First-principles data

Task: estimate the r²SCAN with semicore states result for an In atom (bonded to 5 O at 2.02 to 2.31 Å) in amorphous phase of InGaZnO4 (270 K/ps quench) (defect-free, melt-quenched sample 7) (remark: such values missed their lab check, which had only other elements; a learned potential made the glass).
Answer: ¹¹⁵In NMR quadrupolar coupling parameter C_Q -286 MHz